PW91 gives a η-AuSn4(001) slab (space group Ccce, #68) (13.1 Å slab) (remark: doubtful: it includes the strain energy of another functional's geometry) a surface energy of 0.53 J/m².
DFT (r2SCAN) gives an orthorhombic TaMo2(100) slab (space group Fmmm, #69) (4.8 Å slab) a surface energy of 3.49 J/m².